Within r²SCAN, LaCoGa4 (Pmma) is found to have an average net Bader charge per La atom of 1.37 e, an average net Bader charge per Co atom of -0.64 e and an average net Bader charge per Ga atom of -0.18 e.
Cr2GeO8Sn (C2/m, #12) was studied in r2SCAN+U, where its CBM effective mass equals 1.10 m_0.
Ag2Ba2HfSe5 (C2/m, #12) was studied in r2SCAN+rVV10 shifted to the HSE06 gap, where its calculated blueshift of the absorption onset from the bandgap equals 0.40 eV, its photon energy at which the direct absorption coefficient reaches 10 μm⁻¹ equals 2.57 eV, its direct-transition absorption coefficient α(589 nm) equals 3.3 per μm and its limiting efficiency of a 0.5-micrometre-thick solar cell based on the direct absorption spectrum equals 16.6 %.
Within r²SCAN, Na5Sn3Tl (P2_1/c, #14) is found to have an energy spacing of the two uppermost valence bands of 0.00 eV.
Au4GeSb3Sr2 (P-4m2, #115) was studied in r2SCAN+rVV10, where its interband part of Im ε(ω) at a photon energy of 0.5 eV equals 70, its interband part of Im ε(ω) at a photon energy of 0.75 eV equals 28, its interband part of Im ε(ω) at a photon energy of 1 eV equals 16, its interband part of Im ε(ω) at a photon energy of 1.25 eV equals 14, its interband part of Im ε(ω) at a photon energy of 1.5 eV equals 15 and its interband part of Im ε(ω) at a photon energy of 2 eV equals 16.
MgNb3O8 (Cm, #8) was studied in r²SCAN, where its avg. Bader vol. (Mg) equals 4.8 Å3, its avg. Bader vol. (Nb) equals 9.8 Å3 and its avg. Bader vol. (O) equals 15.3 Å3.
BaAgCuBr5 (C2/c) was studied in r2SCAN+rVV10, where its magnetization M equals 0.0 μ_B/atom.
Within r2SCAN+rVV10, the 121Sb Mössbauer spectrum of Pa2InSb3 (P-4m2) is found to have an average isomer shift relative to InSb of 0.66 mm/s.
Within r²SCAN, Ir2Ni (Immm, #71) is found to have a L* of 89, a CIE 1976 a* coordinate of 0.00, a CIE 1976 b* coordinate of 2 and a CIELAB chroma of 2.
Within r²SCAN, Li3NdEr2Se6 (C2/m) is found to have an n-type DOS effective mass of 1.2 m_0, a N_c at 300 K of 3.2e+19 per cm³, a CB1–CB2 separation of 0.43 eV, a hole mass of 0.77 m_0, a density of states effective mass of holes of 2.1 m_0 and a N_v at 300 K of 7.4e+19 per cm³.
Within r2SCAN+rVV10, C9H7BrN2O (P2_1/c, #14) is found to have a 2p-projected electron count per C site in the occupied bands of 2.7, a centre of gravity of the occupied C 2p states with respect to the top of the valence band of -4.87 eV, a 1s-projected electron count per H site in the occupied bands of 0.7, a centre of gravity of the occupied H 1s states with respect to the top of the valence band of -5.54 eV, a 2p-projected electron count per O site in the occupied bands of 4.6 and a centre of gravity of the occupied O 2p states with respect to the top of the valence band of -3.34 eV.
Ca2MoNi3P4 (P-4m2, #115) was studied in r²SCAN, where its size of the Mo NMR quadrupolar coupling C_Q equals 1.11 MHz and its Mo NQR frequency ν_NQR (highest line) equals 0.334 MHz.
LaPdZn3 (P6_3/mmc, #194) was studied in r²SCAN, where its zz component of the La electric-field-gradient tensor in its principal axis system equals 0.80 ×10²¹ V/m², its lanthanum electric field gradient (EFG) asymmetry parameter equals 0.00, its size of the La NMR quadrupolar coupling C_Q equals 3.99 MHz, its La NQR frequency ν_NQR (highest line) equals 0.855 MHz, its zz component of the Pd electric-field-gradient tensor in its principal axis system equals -3.47 ×10²¹ V/m² and its palladium electric field gradient (EFG) asymmetry parameter equals 0.00.
Within r2SCAN+U, Ag2Br9Cs3U (P-3m1, #164) is found to have a magnetization M of 0.0 μ_B/atom.
C2FeLa (Cc, #9) was studied in r²SCAN, where its elastic modulus c44 equals 80.3 GPa, its elastic modulus c55 equals 72.8 GPa, its elastic modulus c66 equals 74.3 GPa, its elastic modulus c15 equals 2.5 GPa, its elastic modulus c25 equals 6.0 GPa and its elastic modulus c35 equals -3.2 GPa.
Within r²SCAN, BaCa2Si2Zn2 (R-3m, #166) is found to have a worst-axis resistivity scaling figure of merit ρ_0 × λ of 105 ×10⁻¹⁶ Ω m².